DFT results

| compound | space group | theory | result |
|---|---|---|---|
| Ba6Br2ClN3 | C2/m | r2SCAN+rVV10 | abs(CQ) for Cl 3.92 MHz; highest nuclear quadrupole resonance frequency of chlorine 1.96 MHz |
| AlGe2LaPd | I-4m2 | r2SCAN meta-GGA | abs(CQ) for Pd 26.3 MHz; highest nuclear quadrupole resonance frequency of palladium 7.90 MHz; principal EFG component Vzz at the Al site -0.91 ×10²¹ V/m²; (Vxx − Vyy)/Vzz at the Al site 0.00; abs(CQ) for Al 3.24 MHz; highest nuclear quadrupole resonance frequency of aluminum 0.972 MHz |